Computed values

ThMgSi2 [I41/amd] by r²SCAN → electron occupation of the 6d subshell per thorium atom 3.0, band center ε_6d − EF of occupied Th states -2.96 eV, electron occupation of the 5f subshell per thorium atom 0.6, band center ε_5f − EF of occupied Th states -1.47 eV, electron occupation of the 3p subshell per silicon atom 3.0, band center ε_3p − EF of occupied Si states -3.61 eV